DFT results

crystal	symmetry	case	method	lowest zone-centre optic mode frequency (negative when imaginary) [cm^-1]
AlSnTe3	P-31m	+2% biaxial strain in the (0001) plane, other dimensions held	r2SCAN+rVV10	35.12